At the PBE0-D3(BJ)//ωB97X-D3(BJ) level, the ion-pair process e⁻ + RuBr2(CO)2 → [RuBr2(CO)]⁻ + [CO]⁺ + e⁻ (gas phase) (remark: not checked against measurements) shows a 0 K thermochemical threshold energy of 12.63 eV.
At the B2GP-PLYP-D3(BJ)//ωB97X-D3(BJ) level, the gas-phase dissociative electron attachment e⁻ + SiFClBr → SiFBr⁻ + Cl (remark: not checked against measurements) shows a 0 K thermochemical threshold energy of 1.86 eV.
According to CCSD(T)//ωB97X-D3(BJ), the gas-phase ion-pair formation e⁻ + ReOCl3 → ReCl3⁺ + O⁻ + e⁻ (remark: not checked against measurements; some of this molecule's thresholds have a large triples correction) has a 0 K thermochemical threshold energy of 13.20 eV.
At the PBE0-D3(BJ)//ωB97X-D3(BJ) level, the gas-phase dissociative electron attachment e⁻ + SiEtCl2 → SiEtCl⁻ + Cl (remark: not checked against measurements) shows a 0 K thermochemical threshold energy of 2.56 eV.